Formula; Case; Method; Remark; Ē_d − E_V of the lowest Ti d level in the CB [eV]; Lower band edge of the lowest Ti d resonance in the conduction band, referenced to the valence band maximum [eV]; Upper edge of the lowest Ti d-derived band in the conduction band, above the VBM [eV]; Filling of the lowest titanium d level in the conduction band [%]; PDOS weight on Ti of the lowest Ti-d conduction-band level [%]
crystalline silicon (Fd-3m) with 7.7×10²⁰ cm⁻³ of titanium impurities occupying 1.56% of the lattice sites; periodic array of neutral dopants, at the undoped r2SCAN lattice, no spin-orbit coupling; HSE06 on r2SCAN geometries; not checked against measurements; 1.68; 1.44; 1.86; 0.0; 45